{"formula": "4H-SiC (P63mc) with V on 2.78% of the C sites (1.3×10²¹ cm⁻³)", "case": "periodic array of neutral dopants, site beside 4 Si (hexagonal), at the undoped r2SCAN lattice, site symmetry m, no spin-orbit coupling", "xc": "LAK on r2SCAN geometries", "remark": "not checked against measurements; another form is close in energy, and other methods may prefer it", "calculated centroid of the lowest minority-spin in-gap impurity band above the VBM [eV]": 0.66, "calculated lowest minority-spin in-gap impurity band, lower edge relative to the valence band maximum [eV]": 0.58, "calculated top of the lowest impurity band in the minority-spin channel in the band gap, measured from the valence band maximum [eV]": 0.72, "filling fraction of the lowest-lying minority-spin impurity band within the gap [%]": 100, "share on V of the lowest minority-spin impurity band in the gap [%]": 44, "share of the lowest minority-spin intragap impurity band carried by the host atoms adjacent to the V dopant [%]": 24}
{"formula": "1.3×10²¹ cm⁻³ Mg-doped SiC (polytype 4H, P63mc, Si-site dopant fraction 2.78%)", "case": "periodic array of neutral dopants, site beside 4 C (quasi-cubic), at the undoped r2SCAN lattice, site symmetry 3m, no spin-orbit coupling", "xc": "TASK on r2SCAN geometries", "remark": "not checked against measurements; another form is close in energy, and other methods may prefer it; the valence band edge is ill-defined", "calculated centroid of the lowest minority-spin in-gap impurity band above the VBM [eV]": 0.36, "calculated lowest minority-spin in-gap impurity band, lower edge relative to the valence band maximum [eV]": 0.21, "calculated top of the lowest impurity band in the minority-spin channel in the band gap, measured from the valence band maximum [eV]": 0.72, "filling fraction of the lowest-lying minority-spin impurity band within the gap [%]": 5.0, "share on Mg of the lowest minority-spin impurity band in the gap [%]": 5, "share of the lowest minority-spin intragap impurity band carried by the host atoms adjacent to the Mg dopant [%]": 45}
{"formula": "N-site-doped AlN (P63mc, [Te]/([Te]+[N]) = 2.78%, N_Te = 1.3×10²¹ cm⁻³)", "case": "periodic array of neutral dopants, at the undoped r2SCAN lattice, site symmetry m, no spin-orbit coupling", "xc": "HSE06 on r2SCAN geometries", "remark": "not checked against measurements; the valence band edge is ill-defined", "calculated centroid of the lowest minority-spin in-gap impurity band above the VBM [eV]": 0.32, "calculated lowest minority-spin in-gap impurity band, lower edge relative to the valence band maximum [eV]": 0.22, "calculated top of the lowest impurity band in the minority-spin channel in the band gap, measured from the valence band maximum [eV]": 0.58, "filling fraction of the lowest-lying minority-spin impurity band within the gap [%]": 100, "share on Te of the lowest minority-spin impurity band in the gap [%]": 46, "share of the lowest minority-spin intragap impurity band carried by the host atoms adjacent to the Te dopant [%]": 8}
{"formula": "3.0×10²¹ cm⁻³ Mg-doped SiC (polytype 4H, P63mc, Si-site dopant fraction 6.25%)", "case": "periodic array of neutral dopants, site beside 4 C (quasi-cubic), at the undoped r2SCAN lattice, site symmetry 3m, no spin-orbit coupling", "xc": "LAK on r2SCAN geometries", "remark": "not checked against measurements; another form is close in energy, and other methods may prefer it; the valence band edge is ill-defined", "calculated centroid of the lowest minority-spin in-gap impurity band above the VBM [eV]": 0.71, "calculated lowest minority-spin in-gap impurity band, lower edge relative to the valence band maximum [eV]": 0.33, "calculated top of the lowest impurity band in the minority-spin channel in the band gap, measured from the valence band maximum [eV]": 1.58, "filling fraction of the lowest-lying minority-spin impurity band within the gap [%]": 1.0, "share on Mg of the lowest minority-spin impurity band in the gap [%]": 9, "share of the lowest minority-spin intragap impurity band carried by the host atoms adjacent to the Mg dopant [%]": 62}